First-principles data

crystal  symmetry  system  theory  remark  result
bare, unpassivated (10-10) AlN  -  Si atom (in Cl3Si; bonded to 3 Cl, and to N of the surface) of the adsorbed product of the step Si2Cl6 → SiCl3* + SiCl3* (SiCl3 = trichlorosilyl), adsorbed at an areal density of 1.08/nm²  PBEsol ΔSCF on r²SCAN+rVV10 geometries  its lab check passed, but had no case like this; the product may have lower forms  BE(Si 2p3/2) relative to E_vac of the surface prior to adsorption (single-line experimental calibration) 108.14 eV
amorphous In-Ga-Zn oxide (In:Ga:Zn = 4:1:1)  -  Ga atom (bonded to 4 O; 2.87 Å from the defect) at interstitial H (charge -1; as a hydroxyl; nearest metals In at 2.6 Å, In at 2.7 Å, In at 2.7 Å, In at 2.7 Å and In at 2.7 Å)  LAK on r²SCAN geometries  such values missed their lab check; a learned potential made the glass; the structure isn't a minimum in HSE06; it may ionize in a larger cell; metals trap two of the electrons, and in HSE06 such forms are almost never as stable as charge +1  ⁷¹Ga C_Q 8.9 MHz
2-atom Au nanocluster on β-Si3N4(10-10) whose surface holds 4.5 NH2 and 4.5 NH per nm²  -  unreacted adsorbed state  HSE06+D3(BJ)//r²SCAN+rVV10  the same calculation in r2SCAN+rVV10 missed its lab check; may include a change of the surface itself  heaped or upright minus flat-lying energy difference 0.68 eV
hydroxyl-covered monoclinic ZrO2(001) with 7.5 bridged OH groups per nm²  -  band of the bend of OH bonded to two Zr (mixed with the antisymmetric Zr-O stretch of OH bonded to two Zr; symmetric Zr-O stretch of OH bonded to two Zr; the 4th highest in wavenumber of 4 such; 5 modes per cell), A_cell = 1.1 nm²  HSE06-D3(BJ)  such values missed their lab check in r2SCAN+rVV10; less sure, as it couples to atoms that were held  intensity-weighted harmonic frequency ΣI_iω_i/ΣI_i 510 cm-1
adsorbate-free Si0.5Ge0.5(001)-2×1  -  band of the Si-Si stretch of SiH2 bonded to C and Si (mixed with the motion of the slab's own bonds; one mode per cell) at the reacting site after the step SiH3CH3(g) → SiH2CH3* + H* (at the two atoms of one dimer (bare Si and bare Si)), A_cell = 2.5 nm²  r²SCAN+rVV10  not checked against measurements; the product may have lower forms  I_IR per cell (E ⊥ surface) 0.5 km/mol
pristine (110) facet of W  -  ordered monolayer of the phosphonic acid C11H23O3P (R-PO(OH)2 → RPO3H* + ½ H2, R = undec-10-enyl), Γ = 3.54 molecules nm⁻², 1/cell  optB88-vdW on rev-vdW-DF2 geometries  not checked against measurements; noisy by about 0.05 eV  bare-substrate work function 5.06 eV
Ru  P63/mmc  in tension along [2-1-13], other stresses relaxed  RPBE  the same calculation in r2SCAN missed its lab check; in r2SCAN an instability sets in before the peak  ideal tensile strength (ITS, first local maximum in true stress) 28.5 GPa
TiSi2  Cmcm  interstitial B, most stable site, B next to 3 Si and 2 Ti, B taken from B2H6 with release of H2  DFT (r2SCAN)  not checked against measurements  heat of solution without zero-point correction 2.43 eV; solution energy E_sol including zero-point energy 2.12 eV
pristine aluminum (111) substrate  -  B atom (in BH2; bonded to 2 H, and to 3 Al of the surface) of the adsorbed product of the step BH3 → BH2* + H*, adsorbed at an areal density of 0.91/nm²  r²SCAN ΔSCF on r²SCAN+rVV10 geometries  not checked against measurements; the product may have lower forms  work-function-corrected B 1s binding energy shift vs. B with 3 bonded H neighbours in BH3 vapour (Φ of the adsorbate-free surface added) -6.42 eV; initial-state B 1s binding energy shift (vs. B bound to 3 H in gaseous BH3, work function of the adsorbate-free surface added) -0.95 eV; final-state (FS) term of the B 1s CLS (ref. B bound to 3 H in BH3 gas, adsorbate-free surface WF added) -5.47 eV
gaseous Mo(allyl)2  -  name: bis(allyl)molybdenum  binary-encounter-Bethe (BEB) theory on G0W0 levels//ωB97X-D3(BJ)  not checked against measurements; a ground state's spin is unsure  Maxwellian electron-impact ionization rate coefficient at T_e = 2 eV 2.2e-15 m³/s; Maxwellian electron-impact ionization rate coefficient at T_e = 3 eV 1.1e-14 m³/s; Maxwellian electron-impact ionization rate coefficient at T_e = 5 eV 5.2e-14 m³/s; Maxwellian electron-impact ionization rate coefficient at T_e = 10 eV 2.1e-13 m³/s
symmetrically dimerized bare diamond(100)(2×1) surface  -  Cl atom (bonded to Mo, and to C of the surface) of intact adsorbed MoO2Cl2, adsorbed at an areal density of 0.99/nm²  PBEsol ΔSCF on r²SCAN+rVV10 geometries  not checked against measurements; partly dissociated, with a bond stretched by over 18%  ΔBE(Cl 2p3/2) vs. Cl bonded to Mo in MoO2Cl2(g) -0.97 eV
β-Ga2O3  C2/m  C on O's site next to a vacancy of O, on the O site with 3 Ga neighbours at a mean 1.91 Å and the O site with 4 Ga neighbours at a mean 2.01 Å, net spin 0 μB at charge +2 and 1 μB at charge +1, in a metastable form at charge +2  HISS  one charge is never the lowest (negative U); the host also self-traps holes; such values missed their lab check  vertical emission energy for radiative hole capture at charge state +1 1.40 eV; vertical valence-band-to-defect transition energy, initial charge +2 3.44 eV
aqueous oxidation of the Si-C bond in Si(OH)F2-CH2SiH3, a cluster model of SiC or SiCO, by H2O2 with F⁻  -  3 additional explicit water molecules, 1 M preassociated etchant, stepwise oxidation  r²SCAN-D4/SMD//B3LYP-D4  this method missed its lab check  ΔG(separated reactants → product complex) at 25 °C -321.2 kJ/mol
alpha-quartz SiO2  P3221  Cd on Si's site, charge +2, spin 2, about C2 symmetry, nucleus: O with 1 Si at 1.68 Å and 1 Cd at 2.13 Å, with the most spin, mean of 4 alike  PBEsol on HSE06 geometries  a lower, rearranged state exists; the ground state is unsure  ¹⁷O isotropic hyperfine coupling constant -5.14 MHz; A_dip(¹⁷O) (A∥ = A_iso + 2A_dip) -21.8 MHz; ¹⁷O quadrupole coupling constant -7.86 MHz; net unpaired spin inside the atomic Voronoi polyhedron 0.679 electrons
a free-standing (-111) film of 6 cation layers cut from monoclinic (P21/c) ZrO2  -  bare, doped with 1 Nb for Zr and 1 N for O per 44 Å² cell, dopants in the middle layers  one-shot HSE06 on r²SCAN+rVV10 orbitals and geometries  not checked against measurements; the k-mesh can miss a band edge  ionisation potential referenced to the higher of the two faces' vacuum levels 7.48 eV; depth of the valence band maximum below the lower of the two surface vacuum levels 7.42 eV; electron affinity χ on the side with the higher vacuum level 2.89 eV; electron affinity (E_vac − E_C), lower-E_vac surface 2.82 eV; calculated band gap (counting any surface states) 4.6 eV
amorphous Ga-Zn oxide (Ga:Zn = 1:2)  -  O atom (bonded to 4 Zn at 1.87 to 2.16 Å), defect-free, quenched sample 4  DFT (r2SCAN)  such values missed their lab check; a learned potential made the glass  C_Q(¹⁷O) 1.96 MHz; EFG asymmetry parameter η 0.87
pristine palladium (111) substrate  -  surface Pd atom (bonded to 9 Pd, and to Si of the adsorbate; level with the adsorbate-free surface's top heavy atom) beside reacted SiH4 (split into SiH (on Pd) and 3 × H (on Pd)), adsorbed at an areal density of 0.95/nm²  r²SCAN ΔSCF on r²SCAN+rVV10 geometries  its lab check passed, but had no case like this; other products may be lower  E_B(Pd 3d5/2) (E_F = 0, calibrated to one experimental line) 335.93 eV; ΔE_B(Pd 3d5/2) relative to the substrate line 0.85 eV; Pd 3d5/2 XPS shift due to initial-state effects, measured from the substrate's own peak 0.30 eV; relaxation contribution to the Pd 3d5/2 chemical shift with respect to the substrate peak 0.55 eV
bare, unpassivated (111) Cu2O  -  surface O atom (bonded to 3 Cu, and to Al of the adsorbate; 0.4 Å below the adsorbate-free surface's top heavy atom) beside reacted AlMe2(OiPr) (split into C4H10AlO (on Cu and O) and CH3 (on O)), adsorbed at an areal density of 0.81/nm²  HSE06 ΔSCF on r²SCAN+rVV10 geometries  its lab check passed, but had no case like this; another termination may be more stable; the surface is metastable, as it has a lower form; includes a rearrangement of the slab; other products may be lower  BE(O 1s) relative to E_vac of the surface prior to adsorption (single-line experimental calibration) 535.80 eV; ΔE_B(O 1s) relative to the substrate line 0.13 eV
pristine (111) facet of Pt  -  ordered monolayer of the carboxylic acid C5H10O2 (R-COOH → RCOO* + ½ H2, R = butyl), Γ = 3.75 molecules nm⁻², 1/cell  rev-vdW-DF2  this kind of calculation missed its lab check; such tilts were far too large  tail tilt angle θ from the surface normal 73 degrees
zinc-blende GaP  F-43m  Be on Ga's site, with the pure elements as reservoirs  rev-vdW-DF2 with HSE06 band edges  not checked against measurements  defect formation energy at mid-gap -0.14 eV; most stable charge state with the Fermi level at midgap -1 e
aqueous conversion of [Ce(C2H3O2)2(OH)(H2O)3] (distorted dodecahedral, doublet, ligand bound by 4 carboxyl O) to [Ce(C2H3O2)2(OH)(H2O)2] (pentagonal bipyramidal, doublet, ligand bound by 4 carboxyl O)  -  balanced by liquid water; ligand, in any protonation state: acetate  LC-ωPBE-D3(BJ)/SMD//B3LYP-D4 with no outer waters  not checked against measurements  standard Gibbs energy difference (products − reactants) at 25 °C -0.5 kJ/mol
interstitial H in amorphous In-Sn-Zn oxide (In:Sn:Zn = 3:1:2)  -  charge +1, as a hydroxyl whose O is bonded to Zn at 2.03 Å, In at 2.21 Å, In at 2.21 Å, with the next O 1.65 Å from H  DFT (r2SCAN)  a learned potential made the glass; this method's wavenumbers just missed their lab check  harmonic ν(O-H) 2903 cm-1; O–H distance 1.006 Å; Bader charge of H 0.61 e
selenium at the coincidence interface joining Cu(111) to bcc Ta(110)  -  areal solute density 1/0.78 nm⁻², commensurate 14:10 surface cells, θ = 10.2°, ε(Ta) = 3.1%, -2.7%  DFT (PBEsol)  the same calculation in r2SCAN missed its lab check; an idealized interface, with no sites tried inside the Ta; the conductor would break within itself first  free-surface minus interface segregation energy per solute atom (Rice-Wang, negative = embrittling), with the solute on the Cu fracture surface -1.27 eV
SF6/hydroxylated bixbyite Y2O3(111), bridging OH density 3.1 nm⁻²  -  coverage 0.52 per nm², reacted: split into SF3 (unbound) and 3 × F (on Y), 3 S-F bonds opened  r²SCAN+rVV10  not checked against measurements; other products may be lower  energy change on reactive adsorption of the gas-phase molecule (negative if exothermic) -0.64 eV